crystal & symmetry & system & theory & remark & result \\
\hline
orthorhombic La2Y2O4TeSe & #38 & (001) biaxial strain, ε = -1% & PBEsol & - & energy difference ΔE with respect to the unstrained lattice 2.363 meV per atom; mean biaxial stress (tension positive) -1.983 GPa \\
HfTiMoPd & P4mm & - & PBEsol & - & electronic DOS in a window of about ±0.2 eV centered on the Fermi energy 0.653 states/eV per atom; average Fermi velocity 3.690 10⁵ m/s; shear modulus (VRH average) 60.41 GPa; E_VRH 162.4 GPa; elastic modulus C11 269.0 GPa; elastic modulus C12 134.8 GPa \\
tetragonal Ba3PtO4 & #139 & - & DD-r2SCANH & - & calculated band gap 3.62 eV \\
K2LiTlCl6 & Fm-3m & - & HSEsol+SOC & - & calculated smallest valence-to-conduction band gap at the same k-point 2.817 eV \\
orthorhombic MgHg2Te3 & #44 & at 2 GPa & r2SCAN & - & cell volume per atom 33.3 Å³/atom \\
TlTeH & P-1 & +0.8% biaxial strain in the (100) plane & B3LYP & doubtful: the step to a band edge, which was taken from another method's bands, may not hold here & calculated band gap 0.73 eV \\
cubic perovskite CsHgF3 & #221 & - & r2SCAN & - & average electron effective mass 0.35 m0 \\
orthorhombic Zr2Ru3GeSi3 & #38 & - & r2SCAN & - & ΔHf -0.58 eV atom⁻¹ \\
Y3IrPd2Al3 & P-62m & - & PBEsol & - & bulk modulus 109 GPa \\
CaZnO2 & Cmcm & - & HSE06 & - & cell volume per atom 12.5 Å³/atom \\
Ti5NbAl2C4 & P3m1 & - & MS-B86bl & - & electronic DOS in a window of about ±0.4 eV centered on the Fermi energy 0.322 states/eV per atom \\
rhombohedral BaCuZnIn & #160 & - & r2SCAN & - & electronic DOS in a window of about ±0.2 eV centered on the Fermi energy 0.678 states/eV per atom; average Fermi velocity 4.333 10⁵ m/s \\
tetragonal TaMnIr2 & #119 & - & PET-OMat-S (machine-learned potential) & not the ground state & shear modulus (VRH average) 111.3 GPa; E_VRH 284.9 GPa; elastic modulus C11 354.1 GPa; elastic modulus C12 218.7 GPa; elastic modulus C13 135.5 GPa; elastic modulus C33 290.1 GPa \\
trigonal LaAgCdSb2 & #156 & +4.5% shear deformation between [11-20] and [1-100] & r2SCAN & - & energy difference ΔE with respect to the unstrained lattice 5.730 meV per atom; shearing stress (τ) 1.413 GPa \\
Sn3GeS4 & Pm & - & r2SCAN+rVV10 & - & ΔHf -0.51 eV atom⁻¹ \\
Ba2CuAgO3 & Cm & - & AK13 & doubtful & hole eff. mass (directional harmonic avg.) 8.552 m0 \\
Si2N2O & Cmc21 & -0.8% biaxial strain in the (100) plane & evGW0@PBEsol & - & calculated smallest valence-to-conduction band gap at the same k-point 7.347 eV \\
ZrTa2W & P4/mmm & - & PBEsol & - & elastic modulus C13 132.8 GPa; elastic modulus C33 220.6 GPa; elastic modulus C44 33.42 GPa; polarization-averaged intraband plasma energy 6.285 eV; Drude ħω_p (ab-plane component) 6.775 eV; c-axis Drude plasma frequency 5.167 eV \\
tetragonal Ga3B4P7 & #119 & at 1.5 GPa & MACE-MPA-0 (machine-learned potential) & - & cell volume per atom 14.7 Å³/atom \\
cubic TiNiCuAl & #216 & - & EAM (force field) & - & lowest Γ-point phonon frequency excluding acoustic modes (imaginary reported as negative) 161.8 1/cm \\
CdMgSSe & Pm & - & r2SCAN & - & theoretical density 3.999 g/cm3; mean distance to the closest neighbouring atom 2.508 Å; lattice parameter a 6.791 Å; cell length b 4.188 Å; unit cell dimension c 7.236 Å; lattice parameter β (conventional cell) 90.04 deg \\
tetragonal ordered Ge0.5Si0.5S2 & #82 & - & PET-OMAD-S (machine-learned potential) & without LO-TO splitting & highest phonon wavenumber at q = 0 (without LO–TO splitting) 519 1/cm \\
cubic HfRuRhGa & #216 & - & PET-OMat-S (machine-learned potential) & - & lowest Γ-point phonon frequency excluding acoustic modes (imaginary reported as negative) 166.0 1/cm \\
SrLi2Al3 & P6/mmm & - & SG4 & - & electronic DOS in a window of about ±0.2 eV centered on the Fermi energy 0.406 states/eV per atom \\